uncovered Pt(111) surface, reaction SiMe3* → SiMe2* + Me* (further dissociation; following SiMe3(NMe2) → SiMe3* + NMe2*; the grafted Si is bonded to one Pt of the surface), 1.07 nm² cell by r2SCAN+rVV10 (remark: not checked against measurements; its electronic state is in doubt) → reaction barrier referenced to the starting point of the path 0.53 eV, ΔE‡_rev 0.35 eV